compound, symmetry, system, functional, result
Na2SrAgH5, No. 140, "element: H, temperature: 600, vacancies: 2", "PET-MAD corrected by r2SCAN, by classical dynamics", "log₁₀ D*(H) (value or upper bound, 600 K, 2% H vacancies, MD with a DFT-corrected MLIP) -5.98 cm²/s; log₁₀ of the 600 K H ionic conductivity σ (H vacancy fraction 2%, may be an upper limit) -0.22 log₁₀ of S/cm; Arrhenius activation energy of hydrogen diffusivity with 2% of hydrogen sites unoccupied from MD simulations using a DFT-corrected machine-learning potential 0.26 eV"
Re3Se4Cl, No. 2, -, r2SCAN+rVV10, average volume per atom 22.2 Å³ per atom
SrAl2GeO6, C2/c, -, r2SCAN, ΔE_f -2.85 eV/atom
LaScGe, No. 139, -, r2SCAN, maximum local magnetic moment 0.26 μ_B; saturation magnetisation μ_0M_s 0.15 T; absolute value of the spin polarization at E_F 61 %